Calculated properties

| compound | symmetry | expt. | method | remark | bulk over shear modulus | longitudinal sound speed [km/s] | transverse sound speed [km/s] | mean sound speed [km/s] | Debye temperature [K] | minimum lattice thermal conductivity [W/(m K)] |
|---|---|---|---|---|---|---|---|---|---|---|
| Sc3Co2RuSn3 | P-62m | - | r²SCAN | metallic, and in good metals electrons carry most of the heat | 1.94 | 4.98 | 2.75 | 3.07 | 348 | 0.85 |
| YCuHfS4 | Imma | - | r²SCAN | - | 2.07 | 4.92 | 2.67 | 2.97 | 318 | 0.74 |
| Y8Sn5Sb | No. 82 | - | r²SCAN | metallic, and in good metals electrons carry most of the heat | 1.78 | 4.36 | 2.47 | 2.75 | 268 | 0.55 |
| K4UO2(PO4)2 | P42/nmc | - | r²SCAN | - | 2.01 | 4.96 | 2.71 | 3.03 | 353 | 0.89 |
| acetic acid (C2H4O2) | No. 33 | - | r2SCAN+rVV10 | - | 2.11 | 3.75 | 2.02 | 2.26 | 326 | 1.0 |
| MgRhAu2 | No. 123 | - | r²SCAN | metallic, and in good metals electrons carry most of the heat | 2.75 | 4.06 | 2.01 | 2.26 | 266 | 0.71 |
| Nb3Rh2In3 | P-62m | - | r²SCAN | metallic, and in good metals electrons carry most of the heat | 2.32 | 5.17 | 2.71 | 3.03 | 343 | 0.85 |
| La4Ni2Zn3 | No. 10 | - | r²SCAN | metallic, and in good metals electrons carry most of the heat | 2.35 | 3.41 | 1.78 | 1.99 | 207 | 0.47 |
| Rh4Sn3Sb | Pm | - | r²SCAN | metallic, and in good metals electrons carry most of the heat | 2.76 | 4.52 | 2.24 | 2.51 | 282 | 0.71 |
| CaMnIrGe2 | No. 119 | - | r²SCAN | metallic, and in good metals electrons carry most of the heat | 1.85 | 4.69 | 2.63 | 2.93 | 333 | 0.81 |
| gamma′-trinickel aluminide | - | Debye temperature = 391 K (calorimetric, specific heat) | r²SCAN | metallic, and in good metals electrons carry most of the heat | 1.99 | 6.63 | 3.64 | 4.05 | 543 | 1.6 |
| HfZr2IrAg2Al3 | No. 38 | - | r²SCAN | metallic, and in good metals electrons carry most of the heat | 2.29 | 4.99 | 2.62 | 2.93 | 332 | 0.82 |
| PdNTe | P21/c | - | r2SCAN+rVV10 | metallic, and in good metals electrons carry most of the heat | 2.51 | 2.33 | 1.19 | 1.33 | 141 | 0.33 |
| pentaerythritol (C5H12O4) | - | - | r2SCAN+rVV10 | - | 2.74 | 4.92 | 2.44 | 2.74 | 423 | 1.5 |
| La3ScS6 | No. 58 | - | r²SCAN | - | 2.00 | 5.24 | 2.87 | 3.20 | 332 | 0.74 |
| V3Cr8Al | No. 156 | - | r²SCAN | metallic, and in good metals electrons carry most of the heat | 2.75 | 7.19 | 3.56 | 3.99 | 514 | 1.5 |
| Ti4PSe5 | No. 12 | - | r²SCAN | metallic, and in good metals electrons carry most of the heat | 1.46 | 5.07 | 3.03 | 3.36 | 369 | 0.84 |
| Mn6C2N | No. 162 | - | r²SCAN | metallic, and in good metals electrons carry most of the heat | 1.86 | 6.74 | 3.77 | 4.20 | 576 | 1.7 |
| titanium(III) sulfide | No. 9 | - | r²SCAN | metallic, and in good metals electrons carry most of the heat | 1.35 | 6.66 | 4.07 | 4.50 | 515 | 1.2 |
| Y4Ni2Ag5 | P2/m | - | r²SCAN | metallic, and in good metals electrons carry most of the heat | 3.34 | 3.81 | 1.76 | 1.98 | 214 | 0.53 |
| neodymium scandate | No. 62 | - | r²SCAN | - | 1.97 | 6.93 | 3.81 | 4.25 | 539 | 1.5 |
| Sc4Ir5Ga | No. 123 | - | r²SCAN | metallic, and in good metals electrons carry most of the heat | 2.47 | 4.84 | 2.48 | 2.78 | 328 | 0.86 |
| W2TeS3 | P-6m2 | - | r2SCAN+rVV10 | - | 1.43 | 3.63 | 2.18 | 2.42 | 266 | 0.61 |
| La6Ge2Te3Se | No. 12 | - | r2SCAN+rVV10 | metallic, and in good metals electrons carry most of the heat | 1.78 | 4.15 | 2.35 | 2.61 | 245 | 0.49 |
| Y6NiGa2 | No. 189 | - | r²SCAN | metallic, and in good metals electrons carry most of the heat | 2.03 | 4.30 | 2.35 | 2.62 | 263 | 0.57 |
| Sc6ZnP2Se3 | No. 12 | - | r²SCAN | metallic, and in good metals electrons carry most of the heat | 1.75 | 5.89 | 3.36 | 3.73 | 410 | 0.96 |
| HfFe2Pd9 | No. 123 | - | r²SCAN | metallic, and in good metals electrons carry most of the heat | 2.49 | 4.98 | 2.55 | 2.85 | 345 | 0.93 |
| AgNi(CO3)2 | No. 15 | - | r2SCAN+U | - | 2.94 | 5.86 | 2.84 | 3.19 | 433 | 1.3 |
| GdIr2B2 | No. 70 | - | r²SCAN | metallic, and in good metals electrons carry most of the heat | 3.99 | 4.67 | 2.02 | 2.28 | 278 | 0.81 |
| Sc2MgNi3 | No. 123 | - | r²SCAN | metallic, and in good metals electrons carry most of the heat | 2.30 | 5.59 | 2.93 | 3.28 | 396 | 1.0 |
| ScCo3Ru3P4 | No. 187 | - | r²SCAN | metallic, and in good metals electrons carry most of the heat | 2.00 | 7.01 | 3.84 | 4.28 | 549 | 1.5 |
| In4Sn5 | C2/m | - | r²SCAN | metallic, and in good metals electrons carry most of the heat | 2.46 | 3.18 | 1.63 | 1.83 | 181 | 0.40 |